DFT results

At the GLLB-SC level, Li6PO5I (F-43m) (biaxial ε_∥ = +2%, (001) plane) shows a conduction-band effective mass of 0.53 mₑ.

At the LAK level, Ag3TlZrS4 (P-43m) shows a conduction-band effective mass of 0.70 mₑ.

According to r²SCAN+D3(BJ), C3BrN (P21/m) (external pressure of 4 GPa) has a conduction-band effective mass of 0.77 mₑ.

At the r²SCAN+D3(BJ) level, C2Cl4N3P (Cmcm) (remark: doubtful) shows a conduction-band effective mass of 4.40 mₑ.

According to LAK, AuRhO2 (P63/mmc) has a conduction-band effective mass of 0.56 mₑ.

According to GLLB-SC, AlSiO3 (P-31m) (biaxial ε_∥ = +1%, (0001) plane) has a conduction-band effective mass of 2.47 mₑ.

According to LDA (VWN), Zn3Ga2Se6 (R3) (biaxial ε_∥ = +2%, (10-10) plane) has a conduction-band effective mass of 0.11 mₑ.

According to v2-sregTM, CuGaC4N4 (P-43m) has a conduction-band effective mass of 2.32 mₑ.

According to AM05, C2H6Mg (P21/c) has a conduction-band effective mass of 0.46 mₑ.

According to rVV10, C4I4S3 (P-1) (remark: doubtful) has a conduction-band effective mass of 0.80 mₑ.

At the HSE06+D3(BJ) level, C4Cl4S3 (P-1) (at 3 GPa) shows a conduction-band effective mass of 1.04 mₑ.

At the DFT-LDA level, C8H10FNO (P-1) shows a conduction-band effective mass of 3.44 mₑ.

At the MGGAC level, M'-YTaO4 (P2/c) (+3.6% shear strain between [010] and [001]) shows a conduction-band effective mass of 1.81 mₑ.

At the r2SCAN meta-GGA level, LiNbO3-type lithium tantalate (uniaxially strained by -1% along [1-100]) shows a conduction-band effective mass of 1.08 mₑ.

At the BLYP level, GeHfO3 (Pm-3m) (external pressure of 3 GPa) shows a conduction-band effective mass of 0.29 mₑ.

According to r2SCAN meta-GGA, ordered Zn2.5Cd0.5BPO7 (P1) has a conduction-band effective mass of 0.45 mₑ.